Compound & Symmetry & Case & Functional & Remark & Result \\
\hline
RuCuBr6 & C2/m, #12 & isolated sheet, 1 ML & mBEEF & - & electron affinity 6.37 eV \\
CaCrNiAs2 & I-4m2 & Mo substituting for Cr, 1 in 5 & BEEF-vdW & - & near-Fermi-level density of states (DOS, window half-width ≈ 0.4 eV) 0.558 states/eV per atom; electron spin polarization in an energy window around E_F 30.28 %; M_tot per cell 9.589 Bohr magnetons; max. atomic spin moment m_s 2.467 Bohr magnetons \\
In4Ag7AuBi2Sb2 & Cm & - & PET-OMAD-S (machine-learned potential) & - & Debye temperature (elastic) 145.7 K \\
CuBa2F6 & Cmce, #64 & neutral Vac_F defect (12-fold site), 36-atom supercell & DFT-r2SCAN & - & average outward movement of the atoms coordinating the defect site -0.073 Å; maximum atomic displacement in the host lattice 0.374 Å \\
SnZn2Rh4Si & P4/mmm, #123 & Bi_Sn defect, 1 in every 4 substituted & DFT-HSE06 & - & near-Fermi-level density of states (DOS, window half-width ≈ 0.4 eV) 0.239 states/eV per atom \\
Ni3PtFe3Mn(110) slab & P4mm, #99 & 3.7 Å slab & DFT-PBEsol & doubtful & electron spin polarization in an energy window around E_F -49.13 % \\
Sn4Mg2Sr & P-1, #2 & Ga_Sn defect (site 4 of 4), 1 in every 16 substituted & HSEsol & - & near-Fermi-level density of states (DOS, window half-width ≈ 0.4 eV) 0.317 states/eV per atom \\
AgNaF4 & I4/mcm, #140 & - & DD-PBE0 & - & theoretical highest occupied to lowest unoccupied eigenvalue gap 5.172 eV \\